[r2SCAN ΔSCF on r2SCAN+rVV10 geometries] adsorbate-free Mo (110) facet, surface Mo atom (bonded to 10 Mo, and to O of the adsorbate; 0.1 Å above the adsorbate-free surface's top heavy atom; one of 2 alike) beside intact adsorbed BuPO3H2, at a coverage of 0.65/nm² (remark: its lab check passed, but had no case like this): Mo 3d5/2 binding energy (referenced to the Fermi level, calibrated to one measured line) = 227.77 eV, Mo 3d5/2 CLS relative to the substrate component = -0.13 eV, initial-state part of BE(Mo 3d5/2) − BE(substrate Mo 3d5/2) = 0.03 eV, final-state relaxation term in BE(Mo 3d5/2) − BE(substrate Mo 3d5/2) = -0.16 eV